Computed values

At the r2SCAN level, a (10$\bar{1}$2) slab of trigonal Hf$_{3}$IrCu$_{2}$ [#164] shows an electron work function of 4.08 eV.
According to r²SCAN+U, gamma-Ti3O5 [C2/c] has a ρ of 4.26 g cm⁻³ and an E$_{compound}$ − E$_{competing}$ phases of 14 meV per atom. Experimentally, it has a density of 4.35 g/cm³ (γ, monoclinic, X-ray density).
At the RPBE level, a (10$\bar{1}$0) slab of hexagonal ScMn$_{6}$Ge$_{6}$ [#191] shows a surface energy per unit area of 1.35 J/m2.
According to HSE06, Cd3Zn2Se4S [Imm2] has a computed smallest direct band-gap energy E$_{g}$,dir of 1.89 eV and a computed electronic band gap E$_{g}$ with SOC included of 1.79 eV.